DFT results

When N substituting for As at the In0.5Al0.5As/In0.5Ga0.5As(001) heterointerface (1.44×10¹⁴ per cm²) is calculated with r2SCAN, the substitutional impurity energy on the arsenic site in the bulk region of In0.5Ga0.5As, referenced to the principal interface site is 0.67 eV, the energy at the As site in the seventh atomic layer of In0.5Ga0.5As relative to the main interface site is 0.67 eV, the energy relative to the main interface site (As site, third atomic layer of In0.5Ga0.5As) is 0.68 eV, the energy difference ΔE for As-site substitution in the first In0.5Ga0.5As atomic layer, measured from the main interface site is 0.34 eV, the ΔE (substituting for As in In0.5Al0.5As atomic layer 2, relative to the main interface site) is 0.00 eV and the substitutional impurity energy on the arsenic site in the bulk region of In0.5Al0.5As, referenced to the principal interface site is 0.02 eV. When tin substituted for germanium or silicon at the interface between SiO2 and the Si0.5Ge0.5(001) substrate (1.62×10¹⁴ per cm²) is calculated with HSE06 (remark: energies inside the oxide are probably several eV too high; an idealized interface; this method failed its lab check), the substitutional impurity energy on the silicon site in the bulk region of Si0.5Ge0.5, referenced to the principal interface site is 0.12 eV, the energy relative to the main interface site (Ge site, third atomic layer of Si0.5Ge0.5) is 0.00 eV, the energy relative to the main interface site (Si site, third atomic layer of Si0.5Ge0.5) is -0.01 eV and the substitutional impurity energy on the silicon site in the bulk region of SiO2, referenced to the principal interface site is 4.57 eV. When substitutional In on the Ga site at the Au(001)/GaAs(001) interface (1.56×10¹⁴ per cm²) is calculated with HSE06 (remark: an idealized interface; the same calculation in r2SCAN failed its lab check on Si and Ge), the substitutional impurity energy on the gallium site in the bulk region of GaAs, referenced to the principal interface site is 0.31 eV, the energy relative to the main interface site (Ga site, third atomic layer of GaAs) is 0.28 eV and the energy difference ΔE for Ga-site substitution in the first GaAs atomic layer, measured from the main interface site is 0.00 eV. We ran r2SCAN on substitutional In on the Ge/Si site at the PtSi(110)/Si0.5Ge0.5(111) interface (1.25×10¹⁴ per cm²) (remark: an idealized interface; this method failed its lab check) and found that its substitutional impurity energy on the germanium site in the bulk region of Si0.5Ge0.5, referenced to the principal interface site is 1.16 eV, its substitutional impurity energy on the silicon site in the bulk region of Si0.5Ge0.5, referenced to the principal interface site is 1.13 eV, its ΔE (replacing Si in Si0.5Ge0.5 atomic layer 6, with respect to the main interface site) is 1.08 eV, its energy relative to the main interface site (Si site, third atomic layer of Si0.5Ge0.5) is 0.86 eV, its energy difference ΔE for Si-site substitution in the first Si0.5Ge0.5 atomic layer, measured from the main interface site is 0.70 eV and its energy of an interstitial at the interface relative to the main interface site is -0.03 eV.